Calculated properties

Q: What does r2SCAN meta-GGA give for Ca2MgZn3Ge4 [P-4m2]?
A: The mean Bader basin volume (Ca) is 14.8 Å³, the mean Bader basin volume (Mg) is 6.4 Å³, the mean Bader basin volume (Zn) is 17.4 Å³ and the mean Bader basin volume (Ge) is 27.5 Å³.

Task: estimate the r2SCAN+rVV10 result for Cs9AlO4 [I4/mcm].
Answer: mean Bader basin volume (Cs) 73.0 Å³, mean Bader basin volume (Al) 3.7 Å³ and mean Bader basin volume (O) 18.6 Å³

Q: What does r2SCAN+rVV10 give for MgSn2Se4 [C2/m]?
A: The mean Bader basin volume (Mg) is 6.3 Å³, the mean Bader basin volume (Sn) is 22.9 Å³ and the mean Bader basin volume (Se) is 30.8 Å³.

Task: estimate the r2SCAN meta-GGA result for SrPdAgZn [R3m].
Answer: mean Bader basin volume (Sr) 21.0 Å³, mean Bader basin volume (Pd) 26.3 Å³, mean Bader basin volume (Ag) 25.9 Å³ and mean Bader basin volume (Zn) 18.6 Å³

Q: What does r2SCAN meta-GGA give for Zr2WIn [P4/mmm]?
A: The mean Bader basin volume (Zr) is 15.6 Å³, the mean Bader basin volume (W) is 25.1 Å³ and the mean Bader basin volume (In) is 25.7 Å³.

Q: What does r2SCAN+U+rVV10 give for KTiI3 [P1]?
A: The mean Bader basin volume (K) is 23.6 Å³, the mean Bader basin volume (Ti) is 13.7 Å³ and the mean Bader basin volume (I) is 50.8 Å³.

Task: estimate the r2SCAN meta-GGA result for PbTi4S8 [R-3m].
Answer: mean Bader basin volume (Pb) 25.5 Å³, mean Bader basin volume (Ti) 9.0 Å³ and mean Bader basin volume (S) 27.6 Å³

Task: estimate the r2SCAN+rVV10 result for ZnAu2F8 [C2/m].
Answer: mean Bader basin volume (Zn) 8.8 Å³, mean Bader basin volume (Au) 16.2 Å³ and mean Bader basin volume (F) 13.3 Å³

Task: estimate the r2SCAN+U+rVV10 result for K3CaMn2Cl9 [P-3m1].
Answer: mean Bader basin volume (K) 23.9 Å³, mean Bader basin volume (Ca) 12.2 Å³, mean Bader basin volume (Mn) 10.8 Å³ and mean Bader basin volume (Cl) 32.5 Å³

Q: What does r2SCAN+rVV10 give for Sc4SbTe3 [I4/mmm]?
A: The mean Bader basin volume (Sc) is 12.5 Å³, the mean Bader basin volume (Sb) is 38.5 Å³ and the mean Bader basin volume (Te) is 37.7 Å³.

Q: What does r2SCAN+rVV10 give for La8Bi3Te4Se [R-3m]?
A: The mean Bader basin volume (La) is 24.9 Å³, the mean Bader basin volume (Bi) is 45.3 Å³, the mean Bader basin volume (Te) is 43.5 Å³ and the mean Bader basin volume (Se) is 36.0 Å³.

Task: estimate the r2SCAN+rVV10 result for C16H12O11U [P-1].
Answer: mean Bader basin volume (U) 14.7 Å³, mean Bader basin volume (H) 4.6 Å³, mean Bader basin volume (C) 8.9 Å³ and mean Bader basin volume (O) 17.2 Å³